First-principles data

1. Ag$_{3}$Au$_{2}$Sn in R32, No. 155: r²SCAN magnetic moment 0.00 μB/atom